When a surface O atom (bonded to H and Si, and to Hf of the adsorbate; level with the adsorbate-free surface's top heavy atom) beside the adsorbed product of the step O-HfCl3* + MeNH2 → O-HfCl2(NHMe)* + HCl (earlier: HfCl4 binds at O-H and loses Cl as HCl) on OH-terminated α-cristobalite SiO₂(101) bearing 4.9 single Si–OH groups per square nanometer (at a coverage of 0.61/nm²) is calculated with PBEsol ΔSCF on r2SCAN+rVV10 geometries (remark: its lab check passed, but had no case like this; the product may have lower forms), the O 1s BE (vs. E_vac of the adsorbate-free surface, one-point calibration to experiment) is 539.45 eV and the ΔBE(O 1s) vs. the substrate peak is 1.51 eV.